DFT results

ωB97X-D3(BJ) run on the gas-phase ligand exchange Ta((CH3)3CN)(N(CH3)2)3 + SiH(CH3)3 → TaH((CH3)3CN)(N(CH3)2)2 + Si(CH3)3(N(CH3)2) finished: Ta-H distance (new bond in the first product) = 1.82 Å, Ta-H Mayer bond order (new bond in the first product) = 0.98, Hirshfeld charge on the Ta in the first product = 0.59 e, Si-N distance (new bond in the second product) = 1.74 Å, Si-N Mayer bond order (new bond in the second product) = 1.07, Hirshfeld charge on the Si in the second product = 0.41 e
ωB97X-D3(BJ) run on gas-phase protolysis TaH3Cp2 + HCOOH → TaH2(HCOO)Cp2 + H2 finished: Ta-H distance (reacting bond in the first reactant) = 1.77 Å, Ta-H Mayer bond order (reacting bond in the first reactant) = 0.92, Hirshfeld charge on the Ta in the first reactant = 0.25 e, H-O distance (reacting bond in the second reactant) = 0.97 Å, H-O Mayer bond order (reacting bond in the second reactant) = 0.95